DFT results

orthorhombic Ti₂Sn₃O₁₀ (Cmm2, orthorhombic) by DFT (r2SCAN) => electron Frohlich coupling 3.78, electron polaron binding 251 meV, electron polaron mass 5.1 m_e, hole Frohlich coupling 4.23, hole polaron binding 284 meV, hole polaron mass 7.5 m_e
RhPO4 (Imma) by DFT (r2SCAN) => electron Frohlich coupling 1.19, electron polaron binding 108 meV, electron polaron mass 1.6 m_e, hole polaron mass 6.2 m_e
Ta3Sb(PO4)6 (R3) by DFT (r2SCAN) => electron Frohlich coupling 6.67